{"compound": "Ga2AlP3", "space_group": "P-3m1, trigonal", "method": "PBE", "D(E) averaged from about 0.2 eV below to about 0.2 eV above EF [states/eV per atom]": 0.494}
{"compound": "HfCrC2", "space_group": "R-3m, rhombohedral", "method": "LDA", "D(E) averaged from about 0.2 eV below to about 0.2 eV above EF [states/eV per atom]": 0.500, "Fermi-surface average of vF [10⁵ m/s]": 2.570, "maximum spin magnetic moment on a single atom [Bohr magnetons]": 0.000}
{"compound": "VSe2", "system": "ultrathin sheet", "method": "optB88-vdW", "remark": "doubtful", "D(E) averaged from about 0.2 eV below to about 0.2 eV above EF [states/eV per atom]": 0.680, "spin polarization near EF [%]": -14.18, "maximum spin magnetic moment on a single atom [Bohr magnetons]": 0.357}
{"compound": "Ni2GeSi", "space_group": "P21/m", "system": "+2.4% biaxial strain in the (001) plane", "method": "LAK", "D(E) averaged from about 0.2 eV below to about 0.2 eV above EF [states/eV per atom]": 0.249}
{"compound": "HfZrW4", "space_group": "F-43m", "method": "PBEsol", "D(E) averaged from about 0.2 eV below to about 0.2 eV above EF [states/eV per atom]": 0.430}
{"compound": "WO2Cl", "space_group": "P4/mmm, tetragonal", "system": "+1.6% biaxial strain in the (001) plane, other dimensions held", "method": "LDA", "D(E) averaged from about 0.2 eV below to about 0.2 eV above EF [states/eV per atom]": 0.338, "Fermi-surface average of vF [10⁵ m/s]": 6.384, "E_strained − E_unstrained [meV/atom]": 14.98, "average in-plane stress (tensile positive) [GPa]": 8.724}
{"compound": "CsCl-type VFe", "expt.": "ordered moment = 0.9 μB (for Fe, ordered alloy, sublattice average, slight atomic disorder, neutron diffraction)", "method": "PBE", "D(E) averaged from about 0.2 eV below to about 0.2 eV above EF [states/eV per atom]": 1.315, "Fermi-surface average of vF [10⁵ m/s]": 2.847, "spin polarization near EF [%]": 60.54, "maximum spin magnetic moment on a single atom [Bohr magnetons]": 0.916}
{"compound": "EuGa3Al", "space_group": "I4mm, tetragonal", "system": "+2.4% uniaxial strain along [001]", "method": "PBE", "remark": "doubtful", "D(E) averaged from about 0.2 eV below to about 0.2 eV above EF [states/eV per atom]": 0.373, "spin polarization near EF [%]": 42.79}
{"compound": "TaNb3C3", "space_group": "R3m, rhombohedral", "system": "+0.5% biaxial strain in the (0001) plane", "method": "PBEsol", "D(E) averaged from about 0.2 eV below to about 0.2 eV above EF [states/eV per atom]": 0.367}
{"compound": "RuCoAl2", "space_group": "P4/mmm, tetragonal", "system": "at 6 GPa", "method": "PW91", "D(E) averaged from about 0.2 eV below to about 0.2 eV above EF [states/eV per atom]": 0.505, "Fermi-surface average of vF [10⁵ m/s]": 4.245}
{"compound": "HgTe", "space_group": "P6422, hexagonal", "method": "LDA", "remark": "doubtful", "D(E) averaged from about 0.2 eV below to about 0.2 eV above EF [states/eV per atom]": 0.034}
{"compound": "calcite-type VBO3", "space_group": "R-3c, rhombohedral", "system": "+0.5% biaxial strain in the (0001) plane", "method": "PBEsol", "D(E) averaged from about 0.2 eV below to about 0.2 eV above EF [states/eV per atom]": 0.405, "spin polarization near EF [%]": 100, "maximum spin magnetic moment on a single atom [Bohr magnetons]": 1.899, "E_strained − E_unstrained [meV/atom]": 0.555, "average in-plane stress (tensile positive) [GPa]": 2.046}